| formula | case | method | remark | result |
|---|---|---|---|---|
| bare monoclinic HfO2(001) | etch step *HfF + HF(g) → *HfF-F + H (on 1 O) (HF splitting its H-F bond; once the site has reacted with 1 HF), 1.06 nm² cell | r2SCAN+rVV10 | the surface is metastable, as it has a lower form | length of the newly formed Hf-F bond in the product 2.13 Å |
| OH-terminated SiO₂(101) (α-cristobalite, single silanols, 4.9 OH nm⁻²) | etch step (*O)3HfF + HF(g) + H2O(g) → (*O)2HfF2···*OH + H2O(g) (HF adding across the Hf-O back bond, with H2O as the proton's relay; Hf in place of the reacting Si atom), lateral cell size: 1.63 nm² | r2SCAN+rVV10 | - | length of the newly formed Hf–F bond in the product 1.95 Å; length of the newly formed O–H bond in the product 0.97 Å |
| β-Si₃N₄(0001) with NH₂ and NH coverages of 6.0 and 6.0 nm⁻² | etch step (*N)2(*NH)HfF + HF(g) → (*N)2HfF2···*NH2 (HF adding across the Hf-N back bond (to *NH); Hf in place of the reacting Si atom; the site also has a dative bond to *NH), lateral cell size: 1.50 nm² | r2SCAN+rVV10 | - | length of the newly formed Hf–F bond in the product 2.00 Å; length of the newly formed N–H bond in the product 1.03 Å |